Computed values

| Compound | Space group | Case | Functional | Result |
|---|---|---|---|---|
| Ge3Si3N8 | Pm | O substituting for N (site 8 of 8), 12.5% O | PBEsol | lattice constant a 8.098 angstrom; lattice constant b 3.018 angstrom; unit-cell parameter c 7.825 angstrom; avg. dopant–NN distance (3 neighbors) 1.905 angstrom; relative change in volume per atom 1.359 % |
| Ga₂AlAs₃ | #156 | (112̄0) surface plane, 8.1 Å film | PBE | average nearest-neighbor distance 2.472 angstrom; slab thickness d between the centres of the outermost atoms 6.640 angstrom; separation of the closest pair of atoms 2.450 angstrom |